Simulation summary

crystal; symmetry; lab value; functional; remark; heat of formation [eV per atom]
Pd3Ag6Sn2Bi; P3m1, no. 156; -; HSE06 hybrid DFT; -; -0.2
Y3As2; R-3m, no. 166; -; r2SCAN+rVV10; -; -1.4
AuAlOSe; P4/nmm, no. 129; -; rev-vdW-DF2; -; -1.0
BiAsSe3; R3m, no. 160; -; r2SCAN+D3(BJ); -; -0.2
H2Mg2O3; P-3m1; -; RPA@r2SCAN; doubtful: it includes the strain energy of another functional's geometry; -2.2
Ta2Co8NiGa; P3m1; -; r2SCAN meta-GGA; doubtful: it includes the strain energy of another functional's geometry; 0.0
Y3Co7Ru2; R-3m, no. 166; -; HSE06 hybrid DFT; -; -0.2
Cu2ZrTe3; P21/m, no. 11; -; PET-OMat-S (machine-learned potential); doubtful: it includes the strain energy of another functional's geometry; -0.5
MnFeSi2; P21, no. 4; -; r2SCAN meta-GGA; -; -0.3
Ti5AlC2; P-6m2; -; DFT (PBEsol); -; -0.6
HfGeO4; Cmmm, no. 65; -; rev-vdW-DF2; -; -2.7
InGeP; P63mc, no. 186; -; OFR2; -; 0.0
GaAlNSb; P3m1, no. 156; -; HSE06 hybrid DFT; doubtful: it includes the strain energy of another functional's geometry; 0.1
ZrS; P-62m; -; MACE-MPA-0 (machine-learned potential); -; -1.2
ZrP2O6H2; P-3m1, no. 164; -; SevenNet-0+D3(BJ) (machine-learned potential); -; -2.2
Ti3Au; P4/mmm, no. 123; -; r2SCAN meta-GGA; -; -0.3
Zr3ScPt4Pd8; I4/mmm; -; GAM; -; -0.8
LiAgC2N2; R-3m, no. 166; -; PET-MAD-S 1.6 (machine-learned potential); -; -0.1
SrZrBiSbO8; Cm, no. 8; -; HSE06 hybrid DFT; -; -2.0
ScB2C; Pmma, no. 51; -; r2SCAN meta-GGA; -; -0.5
PbO; F-43m, no. 216; PbO (red tetragonal, P4/nmm): formation enthalpy = -219.4 kJ/mol (298 K); RPA@r2SCAN; -; -0.9
GaSb3S2Se2Te2; Cm, no. 8; -; r2SCAN+D3(BJ); -; -0.3
FeSnAl; I4mm; -; DFT (PBEsol); -; 0.0
SrAg4Ge3; P4/mmm, no. 123; -; rev-vdW-DF2; doubtful: it includes the strain energy of another functional's geometry; -0.1
Mo2Ru7Co3; Pm, no. 6; -; DFT (PBEsol); -; 0.0
CoPtFe6; P-6m2, no. 187; -; TM; "not the ground state; doubtful: it includes the strain energy of another functional's geometry"; 0.1
Cd2SnS3; Immm; -; DFT-LDA; doubtful: it includes the strain energy of another functional's geometry; -0.6
Mg4Au3Al; R-3m, no. 166; -; r2SCAN meta-GGA; -; -0.5
Al3NiRu; P3m1, no. 156; -; RPA@r2SCAN; -; -0.5
BaCuTiH6; F-43m, no. 216; -; AM05; doubtful: it includes the strain energy of another functional's geometry; 0.0
Rb2Ag2HfSe4; C222; -; DFT (PBEsol); -; -1.0
SnZnTe2; P63mc, no. 186; -; DFT-LDA; doubtful: it includes the strain energy of another functional's geometry; -0.2